harmonic transition-state theory on rev-vdW-DF2 gives the reaction SiCl4* → SiCl3* + Cl* on Ni-terminated δ-Ni2Si(100) (axes b < a < c) precovered with 13.4 Si per nm² (1.05 nm² cell) (remark: this method missed its lab check on clean surfaces' barriers; the saddle is mainly another motion than the bond's breaking) a log10 of the forward rate constant in s⁻¹ (200 °C) of 7.0, a log10 of the forward rate constant in s⁻¹ (300 °C) of 7.9, a log10 of the forward rate constant in s⁻¹ (400 °C) of 8.5 and a log10 of the reaction probability per collision from the gas (300 °C) of -4.4.
optB88-vdW//rev-vdW-DF2 gives the reaction Zr(CH3)Cp2* → Zr(CH3)(Cp)* + (Cp)* on Al-terminated D023-ZrAl3(110) (remark: this method puts whole depositions too far uphill) a reaction energy (each species adsorbed separately) of -0.29 eV.